DFT results

* Ir(CH2CHCH2)(CO)3(ads) → Ir(CH2CHCH)(CO)3(ads) + H(ads) on the Ir(100) surface: harmonic transition-state theory on rev-vdW-DF2 (remark: this method missed its lab check on barriers; it probably has a faster way to split) lg(k_fwd/s⁻¹) at 200 °C 9.5, lg(k_fwd/s⁻¹) at 300 °C 10.1, lg(k_fwd/s⁻¹) at 400 °C 10.5, log₁₀(k_−1/s⁻¹), reverse step, per site with θ = 1 for each reacting adsorbate, T = 300 °C 4.3, log10 of the reaction probability per gas-surface collision at 300 °C 0.0
* decomposition of adsorbed RhCl(CO)2 to adsorbed RhCl(CO) and adsorbed CO on Rh(211) with 7.5 preadsorbed O atoms per nm², 1.07 nm² of surface per periodic cell: harmonic transition-state theory on rev-vdW-DF2 (remark: this method missed its lab check on clean surfaces' barriers; the layer rearranges into a higher form than its reference, and a lower one may exist; the barrier may be too high, as the path starts above the reactants' lowest state; may be too fast, as any rise to the separated fragments isn't counted) lg(k_fwd/s⁻¹) at 200 °C 8.2, lg(k_fwd/s⁻¹) at 300 °C 9.1, lg(k_fwd/s⁻¹) at 400 °C 9.8
* reaction iPr-dad* → CH3CH(CH3)NCHCH* + CH3CH(CH3)N* on Ni/Si-terminated NiSi(010) (axes b < a < c), iPr-dad: 1,4-diisopropyl-1,4-diazabutadiene: harmonic transition-state theory on optB88-vdW//rev-vdW-DF2 (remark: the same calculation in rev-vdW-DF2 missed its lab check on barriers) lg(k_fwd/s⁻¹) at 200 °C 7.4, lg(k_fwd/s⁻¹) at 300 °C 8.4, lg(k_fwd/s⁻¹) at 400 °C 9.1, log₁₀(k_−1/s⁻¹), reverse step, per site with θ = 1 for each reacting adsorbate, T = 300 °C -1.5, log10 of the reaction probability per gas-surface collision at 300 °C 0.0
* the reaction Mo((CH3)3CN)2(N(CH3)2)2* → Mo((CH3)3CN)(N(CH3)2)2* + (CH3)3CN* on Mo(321) precovered with 3.0 N(CH3)2 per nm², 1.67 nm² cell: harmonic transition-state theory on optB88-vdW//rev-vdW-DF2 (remark: the same calculation in rev-vdW-DF2 missed its lab check on clean surfaces' barriers; the program warned about an electronic state; an adsorbed state may be short-lived; the saddle has no imaginary mode on a rigid slab; may be too fast, as any rise to the separated fragments isn't counted) lg(k_fwd/s⁻¹) at 200 °C -12.4, lg(k_fwd/s⁻¹) at 300 °C -9.4, lg(k_fwd/s⁻¹) at 400 °C -7.3
* Ni(CH2CHCH2)2(ads) → Ni(CH2CHCH2)(CH2CHCH)(ads) + H(ads) on Si-terminated NiSi2(111), N(CH3)2-precovered at 2.6 nm⁻², 1.15 nm² of surface per periodic cell: harmonic transition-state theory on r2SCAN+rVV10//rev-vdW-DF2 (remark: the same calculation in rev-vdW-DF2 missed its lab check on clean surfaces' barriers; may be too fast, as any rise to the separated fragments isn't counted) lg(k_fwd/s⁻¹) at 200 °C 1.8, lg(k_fwd/s⁻¹) at 300 °C 3.7, lg(k_fwd/s⁻¹) at 400 °C 5.1, decadic logarithm of the reactive sticking coefficient at 300 °C in the absence of blocking by the layer 0.0
* CH3C(CH3)CH3* → CH3C(CH2)CH3* + H* on the Al-terminated NiAl(100) surface: harmonic transition-state theory on optB88-vdW//rev-vdW-DF2 (remark: the same calculation in rev-vdW-DF2 missed its lab check on barriers) lg(k_fwd/s⁻¹) at 200 °C 2.4, lg(k_fwd/s⁻¹) at 300 °C 4.1, lg(k_fwd/s⁻¹) at 400 °C 5.4, log₁₀(k_−1/s⁻¹), reverse step, per site with θ = 1 for each reacting adsorbate, T = 300 °C -1.2
* reaction NH3* + O* → NH2* + OH* on Si-terminated Mo5Si3(110): harmonic transition-state theory on r2SCAN+rVV10//rev-vdW-DF2 (remark: the same calculation in rev-vdW-DF2 missed its lab check on barriers; the barrier may be too low, as DFT didn't follow the whole path) log₁₀(k1/s⁻¹), forward step, per site with θ = 1 for each adsorbed reactant, T = 200 °C 3.3, log₁₀(k1/s⁻¹), forward step, per site with θ = 1 for each adsorbed reactant, T = 300 °C 4.8, log₁₀(k1/s⁻¹), forward step, per site with θ = 1 for each adsorbed reactant, T = 400 °C 5.8, log₁₀(k_−1/s⁻¹), reverse step, per site with θ = 1 for each reacting adsorbate, T = 300 °C 4.3
* reaction Cu(hfac)(cod)* + H* → Cu(cod)* + Hhfac* on Al/Cu-terminated θ-CuAl2(101), Hhfac: hexafluoroacetylacetone (enol), cod: 1,5-cyclooctadiene, hfac: hexafluoroacetylacetonate: harmonic transition-state theory on optB88-vdW//rev-vdW-DF2 (remark: the same calculation in rev-vdW-DF2 missed its lab check on barriers; the saddle is only one stage's, and another may be higher; a lower path, on which other bonds change too, may exist; a much lower path may exist; DFT didn't follow the whole path) log₁₀(k1/s⁻¹), forward step, per site with θ = 1 for each adsorbed reactant, T = 200 °C -11.7, log₁₀(k1/s⁻¹), forward step, per site with θ = 1 for each adsorbed reactant, T = 300 °C -7.5, log₁₀(k1/s⁻¹), forward step, per site with θ = 1 for each adsorbed reactant, T = 400 °C -4.5, log₁₀(k_−1/s⁻¹), reverse step, per site with θ = 1 for each reacting adsorbate, T = 300 °C -5.3
* the reaction TiCl4* + SiCl3* → TiCl3* + SiCl4* on Si/Ti-terminated C54-TiSi2(131) (axes a < b < c): harmonic transition-state theory on RPBE//rev-vdW-DF2 (remark: further bonds break past the saddle) log₁₀(k1/s⁻¹), forward step, per site with θ = 1 for each adsorbed reactant, T = 200 °C -2.3, log₁₀(k1/s⁻¹), forward step, per site with θ = 1 for each adsorbed reactant, T = 300 °C 0.3, log₁₀(k1/s⁻¹), forward step, per site with θ = 1 for each adsorbed reactant, T = 400 °C 2.2, log₁₀(k_−1/s⁻¹), reverse step, per site with θ = 1 for each reacting adsorbate, T = 300 °C 6.5
* RhCl(CO)2* + H* → Rh(CO)2* + HCl* on Al/Rh-terminated RhAl(110) with 11.9 H/nm² precoverage, 1.01 nm² of surface per periodic cell: harmonic transition-state theory on RPBE//rev-vdW-DF2 (remark: may be too fast, as any rise to the separated fragments isn't counted) log₁₀(k1/s⁻¹), forward step, per site with θ = 1 for each adsorbed reactant, T = 200 °C 1.0, log₁₀(k1/s⁻¹), forward step, per site with θ = 1 for each adsorbed reactant, T = 300 °C 3.3, log₁₀(k1/s⁻¹), forward step, per site with θ = 1 for each adsorbed reactant, T = 400 °C 4.9
* the reaction CHCCHC* → CCHCC* + H* on Al/Ru-terminated RuAl(110): harmonic transition-state theory on optB88-vdW//rev-vdW-DF2 (remark: the same calculation in rev-vdW-DF2 missed its lab check on barriers) lg(k_fwd/s⁻¹) at 200 °C 6.0, lg(k_fwd/s⁻¹) at 300 °C 7.3, lg(k_fwd/s⁻¹) at 400 °C 8.2, log₁₀(k_−1/s⁻¹), reverse step, per site with θ = 1 for each reacting adsorbate, T = 300 °C 6.5
* the reaction NH3* → NH2* + H* on Ru(10-15) precovered with 1.8 (EtCp) per nm², 1.69 nm² cell: harmonic transition-state theory on r2SCAN+rVV10//rev-vdW-DF2 (remark: the same calculation in rev-vdW-DF2 missed its lab check on clean surfaces' barriers) lg(k_fwd/s⁻¹) at 200 °C 5.6, lg(k_fwd/s⁻¹) at 300 °C 6.8, lg(k_fwd/s⁻¹) at 400 °C 7.7, log₁₀(k_−1/s⁻¹), reverse step, per site with θ = 1 for each reacting adsorbate, T = 300 °C -2.2
* AlFI2* → AlI2* + F* on D0₂₃-ZrAl3(110), Al-terminated: harmonic transition-state theory on optB88-vdW//rev-vdW-DF2 (remark: the same calculation in rev-vdW-DF2 missed its lab check on barriers) lg(k_fwd/s⁻¹) at 200 °C 8.2, lg(k_fwd/s⁻¹) at 300 °C 9.0, lg(k_fwd/s⁻¹) at 400 °C 9.6, log₁₀(k_−1/s⁻¹), reverse step, per site with θ = 1 for each reacting adsorbate, T = 300 °C 10.6, log10 of the reaction probability per gas-surface collision at 300 °C 0.0
* the reaction Cu(CF3C(O)CC(CF3)O)(cod)* → Cu(cod)* + CF3C(O)CC(CF3)O* on Al/Cu-terminated η2-CuAl(001) (axes b < c < a), cod: 1,5-cyclooctadiene: harmonic transition-state theory on optB88-vdW//rev-vdW-DF2 (remark: the same calculation in rev-vdW-DF2 missed its lab check on barriers) lg(k_fwd/s⁻¹) at 200 °C 10.2, lg(k_fwd/s⁻¹) at 300 °C 10.6, lg(k_fwd/s⁻¹) at 400 °C 11.0, log₁₀(k_−1/s⁻¹), reverse step, per site with θ = 1 for each reacting adsorbate, T = 300 °C 4.5
* reaction Pt(CH3)2(cod)* → Pt(CH3)(cod)* + CH3* on Pt(111), cod: 1,5-cyclooctadiene: harmonic transition-state theory on optB88-vdW//rev-vdW-DF2 (remark: the same calculation in rev-vdW-DF2 missed its lab check on barriers; it probably has a faster way to split) lg(k_fwd/s⁻¹) at 200 °C 7.1, lg(k_fwd/s⁻¹) at 300 °C 8.2, lg(k_fwd/s⁻¹) at 400 °C 9.0, log₁₀(k_−1/s⁻¹), reverse step, per site with θ = 1 for each reacting adsorbate, T = 300 °C 1.9, log10 of the reaction probability per gas-surface collision at 300 °C 0.0
* dissociation of Mo(NH3)(PF3)* into Mo(NH3)* and PF3* on Mo/N-terminated β-Mo2N(001): harmonic transition-state theory on optB88-vdW//rev-vdW-DF2 (remark: the same calculation in rev-vdW-DF2 missed its lab check on barriers; only an estimate, as no saddle converged) lg(k_fwd/s⁻¹) at 200 °C 12.7, lg(k_fwd/s⁻¹) at 300 °C 12.6, lg(k_fwd/s⁻¹) at 400 °C 12.6, log₁₀(k_−1/s⁻¹), reverse step, per site with θ = 1 for each reacting adsorbate, T = 300 °C 10.4
* SiH4(a) → SiH3(a) + H(a) on Si-terminated t-WSi2(112) predosed to a coverage of 14.5 O atoms/nm², 1.24 nm² of surface per periodic cell: harmonic transition-state theory on r2SCAN+rVV10//rev-vdW-DF2 (remark: the same calculation in rev-vdW-DF2 missed its lab check on clean surfaces' barriers; the surface itself rearranges; the layer has a lower arrangement that the search missed; the barrier may be too high, as the path starts above the reactants' lowest state; the layer rearranges into a higher form than its reference, and a lower one may exist; may include a further rebuilding of the surface) lg(k_fwd/s⁻¹) at 200 °C -11.8, lg(k_fwd/s⁻¹) at 300 °C -7.6, lg(k_fwd/s⁻¹) at 400 °C -4.7
* fragmentation of adsorbed Al(CH3)F2 into AlF2 and CH3 adspecies on Al-terminated Ni2Al3(10-11): harmonic transition-state theory on RPBE//rev-vdW-DF2 lg(k_fwd/s⁻¹) at 200 °C 2.7, lg(k_fwd/s⁻¹) at 300 °C 4.4, lg(k_fwd/s⁻¹) at 400 °C 5.6, log₁₀(k_−1/s⁻¹), reverse step, per site with θ = 1 for each reacting adsorbate, T = 300 °C 6.5, log10 of the reaction probability per gas-surface collision at 300 °C 0.0
* the reaction Co(iPr-amd)2* → Co(iPr-amd)* + iPr-amd* on Si-terminated CoSi2(111) precovered with 6.1 H per nm², 1.49 nm² cell, iPr-amd: N,N'-diisopropylacetamidinate: harmonic transition-state theory on RPBE//rev-vdW-DF2 (remark: the barrier may be far too high, as the path may not begin at the reactant's lowest pose; a lower path may have been missed; may be too fast, as any rise to the separated fragments isn't counted; may be bound too weakly, as this method favours another spin; the reactant is unbound in this method, so this means little) lg(k_fwd/s⁻¹) at 200 °C 2.2, lg(k_fwd/s⁻¹) at 300 °C 3.9, lg(k_fwd/s⁻¹) at 400 °C 5.1
* Cl elimination from adsorbed SiCl4 to adsorbed SiCl3 on Si-terminated PtSi(011) (lattice axes b < a < c) carrying 17.7 Pt/nm², 1.58 nm² of surface per periodic cell: harmonic transition-state theory on optB88-vdW//rev-vdW-DF2 (remark: the same calculation in rev-vdW-DF2 missed its lab check on clean surfaces' barriers; the saddle is mainly another motion than the bond's breaking; may be too fast, as any rise to the separated fragments isn't counted) lg(k_fwd/s⁻¹) at 200 °C 9.3, lg(k_fwd/s⁻¹) at 300 °C 9.8, lg(k_fwd/s⁻¹) at 400 °C 10.1, log10 of the reaction probability per gas-surface collision at 300 °C -0.2
* Mo(C6H6)2* → Mo(C6H6)* + C6H6* step on Si-terminated tetragonal-phase MoSi2(112) at an Mo pre-coverage of 19.4 nm⁻², 1.65 nm² of surface per periodic cell: harmonic transition-state theory on rev-vdW-DF2 (remark: this method missed its lab check on clean surfaces' barriers; the surface itself rearranges; an adsorbed state may be short-lived; the barrier may be far too high, as the path may not begin at the reactant's lowest pose; only an estimate, as no saddle converged; may be too fast, as any rise to the separated fragments isn't counted) lg(k_fwd/s⁻¹) at 200 °C -6.4, lg(k_fwd/s⁻¹) at 300 °C -3.1, lg(k_fwd/s⁻¹) at 400 °C -0.7
* reaction Sc(Me-amd)3* → Sc(CH3NC(CH3)NCH2)(Me-amd)2* + H* on Al/Sc-terminated Al3Sc(111) precovered with 6.9 CH3 per nm², 2.03 nm² cell, Me-amd: N,N'-dimethylacetamidinate: harmonic transition-state theory on rev-vdW-DF2 (remark: this method missed its lab check on clean surfaces' barriers; may be too fast, as any rise to the separated fragments isn't counted) lg(k_fwd/s⁻¹) at 200 °C -1.1, lg(k_fwd/s⁻¹) at 300 °C 1.3, lg(k_fwd/s⁻¹) at 400 °C 3.1, decadic logarithm of the reactive sticking coefficient at 300 °C in the absence of blocking by the layer -11.2
* the reaction CH3N(C)CH(O)CHN(C)CH3* → CH3N(C)CHCHO* + CH3NC* on Co(0001): harmonic transition-state theory on RPBE//rev-vdW-DF2 lg(k_fwd/s⁻¹) at 200 °C 13.0, lg(k_fwd/s⁻¹) at 300 °C 13.1, lg(k_fwd/s⁻¹) at 400 °C 13.1, log₁₀(k_−1/s⁻¹), reverse step, per site with θ = 1 for each reacting adsorbate, T = 300 °C 1.6